Calculated properties

Within BEEF-vdW, TaRuRhGe (100) (space group I-4m2) (d_slab = 6.0 Å) is found to have an average DOS within approximately ±0.2 eV of the Fermi level of 0.816 states/eV per atom.

Au2Bi3 (0001) (space group P63/mmc) (d_slab = 6.7 Å) was studied in DFT-r2SCAN, where its surface energy γ equals 0.45 J/m2.

A neutral V vacancy in V6PdAl (space group Pm-3) (32-atom cell, from the pure elements) was studied in MS-PBEl (remark: doubtful: it includes the strain energy of another functional's geometry), where its defect formation energy equals 2.43 eV.

Within rev-vdW-DF2, a substitutional carbon impurity at the nitrogen site (CN) (site 2 of 4) in Sc6AlN7 (space group I4/mmm) (C doping level: 14.3%) is found to have a calculated HOMO-LUMO gap of 0.000 eV.

Sc4RhInGa2 (space group R-3m) was studied in DFT-HSE06, where its calculated band-gap energy equals 0.00 eV.

Neutral copper in an interstitial position (Cu_i) in Pt5SSe4Te5 (space group P3m1) (45 atoms per supercell, pure elements as reference) was studied in optB88-vdW (remark: doubtful: it includes the strain energy of another functional's geometry), where its defect formation energy equals 1.07 eV.

Within DFT-HSE06, MgRhCu2 (space group P4/mmm) is found to have an average DOS within approximately ±0.4 eV of the Fermi level of 0.339 states/eV per atom.

Within DFT-HSE06, FePt4 (110) (space group I4/m) (d_slab = 13.0 Å) (remark: doubtful: it includes the strain energy of another functional's geometry) is found to have a surface energy γ of 2.11 J/m2.

Sn2Ge2Si3 (space group Cm) was studied in DFT (LDA), where its calculated HOMO-LUMO gap equals 0.000 eV.

YbCuAl2 (space group C2/m) was studied in DFT-r2SCAN, where its lattice parameter a equals 9.375 angstrom, its b equals 5.414 angstrom and its c lattice constant equals 8.944 angstrom.

A substitutional zirconium impurity at the tantalum site (ZrTa) in Ta4Mo5 (space group I4/mmm) (1 out of 12) was studied in rev-vdW-DF2, where its average DOS within approximately ±0.4 eV of the Fermi level equals 0.701 states/eV per atom.

Within rVV10, a substitutional arsenic impurity at the selenium site (AsSe) in ordered WSe0.5Te1.5 (space group P-3m1) (1 out of 8) (remark: doubtful: the moment doesn't fit the electron count, so bands are partly filled on this k-mesh) is found to have a calculated HOMO-LUMO gap of 0.000 eV.